With r²SCAN with HSE06 band edges, we obtain for a Zr$_{5}$Si$_{3}$ contact to ZnSe (110) (remark: this method failed a lab check: a barrier's change between two contacts on one III–V crystal; this method failed a lab check: a barrier's change between two nitrides or other such compounds on Si or Ge) an electron barrier of 0.25 eV and a hole barrier of 2.04 eV.
With r²SCAN+rVV10, we obtain for orthorhombic CoB (001) on top of orthorhombic LaYO$_{3}$ (110) (remark: this method failed a lab check: work of separation) a work of separation of 1.88 J/m².
Calculations on the hexagonal MoTe$_{2}$ (0001)/cubic Li$_{2}$O (111) interface with r²SCAN+rVV10 with HSE06 band edges yield a valence offset (film less substrate) of 0.26 eV and a conduction offset (film less substrate) of -5.20 eV.
Calculations on P63/mmc NbSe2(0001) on Pm-3m HfRu(111) with r²SCAN+rVV10 yield a work of separation of 2.55 J/m², a shortest distance across of 2.42 Å and a contact potential of 1.57 eV.
Calculations on a Ta$_{0.9}$Nb$_{0.1}$O$_{2.5}$/4H-SiC stack with r²SCAN with hybrid band edges (remark: a learned potential made the glass) yield a hole barrier of 2.102 eV.
Calculations on the interface of β-(Al$_{x}$Ga$_{1-x}$)$_{2}$O$_{3}$ (x = 0.125) with β-(Al$_{x}$In$_{1-x}$)$_{2}$O$_{3}$ (x = 0.75), ($\bar{2}$01) orientation, at the in-plane lattice constant of β-Al$_{1.5}$In$_{0.5}$O$_{3}$ with a dielectric-dependent hybrid+SOC (remark: this method failed a lab check: barrier for holes) yield a hole barrier from the first layer into the second of 0.061 eV.
Calculations on the rhombohedral Sr$_{3}$V$_{2}$O$_{8}$ (01$\bar{1}$2)/monoclinic Cu$_{2}$SnS$_{3}$ (010) interface with r²SCAN+rVV10 with HSE06 band edges yield a valence offset (film less substrate) of -3.52 eV and a conduction offset (film less substrate) of 1.11 eV.
With r²SCAN+rVV10, we obtain for cubic LaAlO$_{3}$ (110) on top of tetragonal TiAl (110) (remark: an idealized interface; this method failed its lab check) an inverse interface capacitance with frozen ions of -0.7 m²/F and an added equivalent oxide thickness with frozen ions of -0.2 Å.
With r2SCAN, we obtain for a Ti$_{5}$Si$_{3}$ contact to AlSb (001) an interface energy of 1.08 J/m².
Calculations on Bi (0001) on a NbB (111) substrate with r²SCAN+rVV10 yield a work of separation of 1.21 J/m², a work of adhesion (at most twice the metal's surface energy) of 0.62 J/m², a contact angle of 0 degrees and a spacing of 2.28 Å.
Calculations on Pm-3m LaMg(100) on I41/amd ZrSiO4(110) with r²SCAN+rVV10 with HSE06 band edges (remark: this method failed a lab check: a barrier's change between two metals on one substrate) yield an electron barrier of 1.16 eV and a hole barrier of 5.33 eV.
Calculations on hexagonal WC (10$\bar{1}$1) on top of rhombohedral BiFeO$_{3}$ (11$\bar{2}$0) with r²SCAN+rVV10 yield a shortest distance across of 1.96 Å.
With r²SCAN+rVV10, we obtain for monoclinic Ir$_{4}$Si$_{5}$ (001) on top of hexagonal Nb$_{3}$Se$_{4}$ (11$\bar{2}$0) a work of separation of 1.46 J/m², a shortest distance across of 2.47 Å and a contact potential of -0.05 eV.
With r²SCAN+rVV10 with HSE06 band edges, we obtain for Cr (110) on a β-gallia-type Ga$_{2}$O$_{3}$ (100) substrate an electron barrier of 0.13 eV.
Calculations on Fm-3m Rh(111) on P63mc BeO(0001)A with r²SCAN+rVV10 yield a shortest distance across of 2.33 Å and an interface dipole of 1.84 eV.
Calculations on tetragonal K$_{2}$MgH$_{4}$ (001) on top of trigonal Nd$_{2}$O$_{2}$S (01$\bar{1}$1) with r²SCAN+rVV10 yield a work of separation of 0.50 J/m², a shortest distance across of 2.67 Å and an interface dipole of -1.24 eV.
With r2SCAN, we obtain for amorphous Ta0.6Hf0.4O2.3 on Si (remark: a learned potential made the glass; this method failed its lab check) an insulator density of 7.550 g/cm³ and an insulator's optical permittivity of 4.013.
Calculations on amorphous Sc1O1.29N0.14 on 4H-SiC with r²SCAN with hybrid band edges (remark: a learned potential made the glass) yield a hole barrier of 1.496 eV.
With r²SCAN+rVV10, we obtain for P63/mmc Zr(0001) on P42/mnm CoGa3(111) a work of separation of 3.34 J/m², a shortest distance across of 2.76 Å and a contact potential of -0.11 eV.
With r2SCAN, we obtain for the Al$_{2}$O$_{3}$/crystalline W$_{3}$YC$_{4}$ interface, with 7 O/nm² at the interface (remark: a learned potential made the glass; this method failed its lab check) an effective work function of 4.164 eV.
Calculations on 1L-HfS$_{2}$ contacted by Cr (110) with r²SCAN+rVV10 yield a unrelaxed work of separation of 2.291 J/m², a spacing of 1.882 Å, a work function of the contact of 4.968 eV and a change of vacuum level on adding the sheet of 0.081 eV.
Calculations on the tetragonal Ga$_{2}$AsP (001) [zincblende (100)]/tetragonal BiOCl (001) interface with r²SCAN+rVV10 with HSE06 band edges yield a valence offset (film less substrate) of 3.31 eV.
Calculations on the interface of AgTa$_{x}$Nb$_{1-x}$O$_{3}$ (x = 0.25) with KTaO$_{3}$, (001) orientation, at the in-plane lattice constant of AgTa$_{0.25}$Nb$_{0.75}$O$_{3}$ with a dielectric-dependent hybrid+SOC (remark: this method failed a lab check: barrier for electrons) yield an electron barrier from the first layer into the second of 0.509 eV.
With r²SCAN+rVV10, we obtain for Fm-3m NbN(100) on Fm-3m HfN(100) a work of separation of 3.94 J/m², a shortest distance across of 2.14 Å and a contact potential of 1.01 eV.
With r²SCAN+rVV10, we obtain for rhombohedral BaTiO$_{3}$ (11$\bar{2}$0) on top of cubic TiNiSn (110) a work of separation of 2.23 J/m², a shortest distance across of 1.83 Å and an interface dipole of -1.36 eV.
With r²SCAN+rVV10 with HSE06 band edges, we obtain for F-43m GaSb(100) on P63/mmc YCuO2(11-22) a valence offset (film less substrate) of 2.24 eV and a conduction offset (film less substrate) of -1.07 eV.
Calculations on the hexagonal Co (0001)/tetragonal HfO$_{2}$ (101) interface with r²SCAN+rVV10 with HSE06 band edges (remark: this method failed a lab check: a barrier's change between two metals on one substrate) yield an electron barrier of 2.63 eV and a hole barrier of 3.68 eV.
With r²SCAN+rVV10, we obtain for cubic PtSn$_{2}$ (110) on top of tetragonal Zr$_{2}$Si (001) a work of separation of 2.88 J/m², a shortest distance across of 2.72 Å and a contact potential of 0.39 eV.
Calculations on rhombohedral PtCoO$_{2}$ (0001) on top of orthorhombic SrCaGe (001) with r²SCAN+rVV10 yield a shortest distance across of 2.42 Å and an interface dipole of 2.85 eV.
With r²SCAN+rVV10 with HSE06 band edges, we obtain for the cubic GaP (110)/tetragonal PdS (110) interface a valence offset (film less substrate) of 0.46 eV and a conduction offset (film less substrate) of 1.79 eV.
With r²SCAN+rVV10 with HSE06 band edges, we obtain for Fm-3m DyH2(111) on Fm-3m SnF3(111) (remark: this method failed a lab check: a barrier's change between two metals on one substrate; 4f levels left out) an electron barrier of 1.44 eV and a hole barrier of 2.54 eV.
Calculations on the interface of Si$_{1-x}$Ge$_{x}$ (x = 0.15625) with Si$_{1-x}$Sn$_{x}$ (x = 0.03125), (001) orientation, at the in-plane lattice constant of Si$_{0.75}$Ge$_{0.25}$ with HSE06+SOC yield an electron barrier from the first layer into the second of -0.057 eV, a hole barrier from the first layer into the second of 0.030 eV, a theoretical first layer's gap of 1.009 eV and a theoretical second layer's gap of 0.982 eV.